DFT results

DFT-r2SCAN gives orthorhombic BaSi6N8 (space group #44) a modulus of rigidity (G) of 115 GPa, a tensile modulus of 282 GPa, a Poisson ratio of 0.23, a mass per unit volume of 3.86 g/cm^3, a B of 171 GPa and a universal elastic anisotropy index of 0.27. DFT-r2SCAN gives tetragonal Hf2NbFe (space group #123) a modulus of rigidity (G) of 57.3 GPa, a tensile modulus of 151 GPa, a Poisson ratio of 0.32, a mass per unit volume of 11.7 g/cm^3, a B of 138 GPa and a universal elastic anisotropy index of 0.50. DFT-r2SCAN gives tetragonal TiIr8 (space group #139) a modulus of rigidity (G) of 202 GPa, a tensile modulus of 507 GPa, a Poisson ratio of 0.26, a mass per unit volume of 20.5 g/cm^3, a B of 349 GPa and a universal elastic anisotropy index of 0.34. r2SCAN+rVV10 predicts that monoclinic C10H8Br2CdI2N2 (space group #14) has a modulus of rigidity (G) of 4.3 GPa, a tensile modulus of 11.4 GPa, a Poisson ratio of 0.34, a mass per unit volume of 3.01 g/cm^3, a B of 9.7 GPa and a universal elastic anisotropy index of 8.5.